Simulation summary

[r2SCAN+rVV10] a-Sr–Ta–Zr–O (14.1 at.% Sr, 11.2 at.% Ta, 10.8 at.% Zr and 63.8 at.% O) (remark: a learned potential made the glass; this method failed its lab check; its conductivities tend to be low): diffuson thermal conductivity (Allen-Feldman) at 300 K = 0.660 W/(m·K), thermal diffusivity α at 300 K = 0.305 mm²/s
[r2SCAN+rVV10] a-GaGeSiS (atomic ratio Ga:Ge:Si:S = 20:14:16:50) (remark: a learned potential made the glass; this method failed its lab check; its conductivities tend to be low): diffuson thermal conductivity (Allen-Feldman) at 300 K = 0.271 W/(m·K), thermal diffusivity α at 300 K = 0.177 mm²/s